Computed values

With HSE06 hybrid DFT, we obtain for the Nb₂O₂F₃ (001) surface [C2/c] (outermost layer F, subsurface O, from the bulk band edges) an E_vac − E_VBM of 4.44 eV. Calculations on the C–Sc complex (CN–ScGa) in wurtzite gallium nitride with r2SCAN meta-GGA yield a lowest energy found at a separation of 3.23 Å relative to the nearest-neighbor pair (charge state -1) of -0.67 eV, a lowest energy found at a separation of 3.73 Å relative to the nearest-neighbor pair (charge state -1) of -0.52 eV, a lowest energy found at a separation of 3.74 Å relative to the nearest-neighbor pair (charge state -1) of -0.49 eV and a lowest energy found at a separation of 4.54 Å relative to the nearest-neighbor pair (charge state -1) of -0.47 eV. With r2SCAN meta-GGA, we obtain for the (60-1) surface of Ta3Te4 [C2/m] (ending in half a plane of Te over Ta, half a plane of Te and 2 Te) a vacuum work function of 4.77 eV. With r2SCAN+U, we obtain for a random alloy of Ta2V0.25Fe0.75O6 [P42/mnm] a volume of 11.6 Å^3/atom. With r2SCAN meta-GGA, we obtain for the Cu₂Y (101) surface [Imma] (outermost layer 2 Cu, subsurface Y) a vacuum work function of 4.21 eV. Calculations on the NaGe₆As₆ (20-1) surface [C2/m] (outermost layer As, subsurface Ge) with r2SCAN meta-GGA yield a surface energy of 0.10 J m-2. Calculations on a Si-on-Zn antisite defect (SiZn) in stannite copper zinc silicon sulfide with r2SCAN with HSE06 band edges yield a zero-phonon line energy E_ZPL for capture of an electron by the defect with charge +1 of 1.40 eV, a Franck–Condon relaxation energy on electron trapping by the +1 charge state of 0.59 eV, a mean phonon energy of the q → q − 1 electron-capture transition with q = +1 of 35 meV, a lower bound on the electron–phonon coupling strength (Huang–Rhys S) for electron capture at defect charge +1 of 16.8, a classical CC-diagram barrier to nonradiative electron trapping by a defect of charge +1 of 0.28 eV and a peak photon energy emitted if electron capture by the +1 charge state is radiative of 0.81 eV. Calculations on the In self-interstitial (Inᵢ) in 3R-silver indium oxide with r2SCAN with HSE06 band edges (remark: further charges may be stable) yield a number of singly occupied orbitals in the +2 charge state of 1 and a number of singly occupied orbitals in the +1 charge state of 0.00.